DFT results

Si0.5Ge0.5(100)-(2×1), with one Cl on each dimer atom, etch step (*Si)SiCl3 → *SiCl + SiCl2(g) (SiCl2 leaving; once the site has reacted with 2 HCl), 1.22 nm² cell by RPBE//r2SCAN+rVV10 (remark: not checked against measurements; includes the strain of a crowded layer; one random arrangement of the alloy) → energy change of the surface reaction up to the adsorbed products, without desorption 0.36 eV
the reaction SiCl2N(C(CH3)(NCH3))(CH3)* → Me-amd* + SiCl2* on Si-terminated MnP-type RhSi(011) (axes b < a < c), Me-amd: N,N'-dimethylacetamidinate by optB88-vdW//rev-vdW-DF2 (remark: not checked against measurements) → energy of reaction with all species adsorbed separately -0.05 eV
reaction Ir(EtCp)* + H* → Ir* + EtCpH* on Al/Ir-terminated IrAl(110), EtCpH: 1-ethylcyclopentadiene by optB88-vdW//rev-vdW-DF2 (remark: this method puts whole depositions too far uphill) → energy of reaction with all species adsorbed separately 1.09 eV
aminated monoclinic HfO2(001), with 3.8 bridging NH2 and 3.8 bridging OH per nm², etch step *Hf + *OH + HCl(g) + H2O(g) → *Hf-Cl + H2O(g) + H2O(g) (HCl turning OH into H2O, with H2O as the proton's relay), 1.06 nm² cell by rev-vdW-DF2//r2SCAN+rVV10 (remark: not checked against measurements; other bonds change too; the surface is metastable, as it has a lower form) → reaction energy from the separated reactants to the separated products 0.74 eV, reaction energy from the separated reactants to the adsorbed products, before desorption -1.61 eV, desorption energy of the two gaseous products together 2.35 eV
elementary step CH2NH* → CH2N* + H* on the Ni-terminated (100) surface of δ-Ni2Si (axes b < a < c) by r2SCAN+rVV10//rev-vdW-DF2 (remark: not checked against measurements) → energy of reaction with all species adsorbed separately 0.33 eV
H-terminated Si(110) (one H per top-layer Si atom), reaction SiH4 → SiH3* + H* (opening one of the surface's Si-Si bonds), 1.25 nm² cell by rev-vdW-DF2//r2SCAN+rVV10 (remark: not checked against measurements) → reaction energy to the adsorbed products, relative to the separated reactants 0.88 eV
pristine W(110), reaction [C4H7O]* + Ru(tmm)(CO)3 → [C4H7O]Ru(tmm)(CO)2* + CO (Ru(tmm)(CO)3 = tricarbonyl(trimethylenemethane)ruthenium) at a full inhibitor layer of butanal (bound by butanal → C4H7O* + ½ H2; 4.0 per nm²), less one molecule per cell,, 1.48 nm² cell by optB88-vdW//r2SCAN+rVV10 (remark: not checked against measurements) → reaction energy to the adsorbed products, relative to the separated reactants -0.64 eV, reaction energy from the separated reactants to the separated products 0.57 eV
dissociation of adsorbed C2H4 into 2 adsorbed CH2 on Rh(111) by RPBE//rev-vdW-DF2 (remark: not checked against measurements) → energy of reaction with all species adsorbed separately 0.47 eV
AlH(CH3)2* + RuF5* → AlH(CH3)2F* + RuF4* on RuAl(100) (Al termination) by r2SCAN+rVV10//rev-vdW-DF2 (remark: this method puts whole depositions too far uphill) → energy of reaction with all species adsorbed separately -2.22 eV
GaAs(110), with one OH on each top Ga and one H on each top As, etch step *Ga + *AsH2 + HF(g) → *Ga-F + AsH3(g) (HF turning AsH2 into AsH3; once the site has reacted with 1 HF), 1.35 nm² cell by r2SCAN+rVV10 (remark: not checked against measurements; a surface atom is also pulled from its site; the surface is metastable, as it has a lower form) → reaction energy from the separated reactants to the separated products -0.30 eV, reaction energy from the separated reactants to the adsorbed products, before desorption 0.03 eV
bare Ru(0001), reaction HfCp2Cl2 → Hf(C5H5)2Cl* + Cl* (HfCp2Cl2 = dichlorobis(cyclopentadienyl)hafnium) at a full inhibitor layer of aniline (bound by aniline → C6H6N* + ½ H2; 1.9 per nm²), less one molecule per cell,, 1.57 nm² cell by r2SCAN+rVV10 (remark: not checked against measurements) → reaction energy to the adsorbed products, relative to the separated reactants -2.19 eV
a-Al2O3 slab with 7.2 surface OH per nm², reaction [C2H5O]* + MoOCl4 → Cl* + [C2H5O]MoOCl3 at a full inhibitor layer of ethanol (bound by EtOH + OH* → C2H5O* + H2O; 5.4 per nm²), less one molecule per cell,, 1.11 nm² cell by r2SCAN+rVV10 (remark: not checked against measurements; one patch of a glass that a learned potential made; the slab has a lower form) → reaction energy from the separated reactants to the separated products 0.38 eV
CH3NH(a) → CH3N(a) + H(a) on the Si-terminated (110) face of Mo3Si by rev-vdW-DF2 (remark: not checked against measurements) → energy of reaction with all species adsorbed separately 0.31 eV
SiH2I(a) → SiHI(a) + H(a) on the Si-terminated (10-12) face of NbSi2 by optB88-vdW//rev-vdW-DF2 (remark: not checked against measurements; a bond is so stretched that an adsorbate may be little more than its pieces) → energy of reaction with all species adsorbed separately -0.18 eV
SiF2(a) → SiF(a) + F(a) on the Si-terminated (112) face of the tetragonal polymorph of MoSi2 by r2SCAN+rVV10//rev-vdW-DF2 (remark: not checked against measurements; the surface itself rearranges) → energy of reaction with all species adsorbed separately -0.14 eV
the reaction NH3* + F* → NH2* + HF* on Si-terminated NiSi2(111) by optB88-vdW//rev-vdW-DF2 (remark: not checked against measurements) → energy of reaction with all species adsorbed separately 1.33 eV
the reaction Rh(C2H5)(PF3)2* → Rh(C2H4)(PF3)2* + H* on Al/Rh-terminated RhAl(110) by optB88-vdW//rev-vdW-DF2 (remark: this method puts whole depositions too far uphill) → energy of reaction with all species adsorbed separately -0.28 eV
the reaction SiI3N(CH3)2* → SiI2N(CH3)2* + I* on Si-terminated C49-TiSi2(021) (axes a < c < b) by rev-vdW-DF2 (remark: not checked against measurements) → energy of reaction with all species adsorbed separately -1.66 eV
dissociation of adsorbed CH3CH(CH3)OH into adsorbed CH3CH(CH2)OH and H on Ni(111) by rev-vdW-DF2 (remark: not checked against measurements) → energy of reaction with all species adsorbed separately 0.15 eV
the reaction Ir(CH2CHCH2)(CH2CHCH)* → Ir(CH2CHCH2)* + CH2CHCH* on Ir(211) by optB88-vdW//rev-vdW-DF2 (remark: this method puts whole depositions too far uphill) → energy of reaction with all species adsorbed separately -0.42 eV
native cobalt oxide, modelled as wurtzite CoO(0001) with 5.7 bridging OH/nm², reaction O-H* + Hf(OiPr)4 → O-Hf(OiPr)3* + iPrOH (Hf(OiPr)4 = tetraisopropoxohafnium), 1.40 nm² cell by HSE06-D3(BJ)//r2SCAN+rVV10 (remark: not checked against measurements) → reaction energy to the adsorbed products, relative to the separated reactants -2.41 eV, reaction energy from the separated reactants to the separated products -1.92 eV, product desorption energy 0.49 eV
β-Mo2N(001) surface reaction NH3(ad) + Br(ad) → NH2(ad) + HBr(ad) (Mo/N termination) by RPBE//rev-vdW-DF2 (remark: not checked against measurements; the program warned about an electronic state) → energy of reaction with all species adsorbed separately 1.88 eV
LaF3 (0001) surface, ligand transfer F* + SiCl2(CH3)2 → Cl* + SiFCl(CH3)2, which hands Cl to a top La atom (originally bonded to 9 F), 1.33 nm² cell by HSE06-D3(BJ)//r2SCAN+rVV10 (remark: not checked against measurements; other bonds change too) → reaction energy from the separated reactants to the separated products -0.62 eV, reaction energy from the separated reactants to the adsorbed products, before desorption -1.47 eV, desorption energy (E_des) of the gas-phase product 0.86 eV
dissociation of adsorbed Al(N(CH3)2)2F into adsorbed Al(N(CH3)2)F and N(CH3)2 on Al-terminated Al3Ta(110) by optB88-vdW//rev-vdW-DF2 (remark: this method puts whole depositions too far uphill) → energy of reaction with all species adsorbed separately 0.51 eV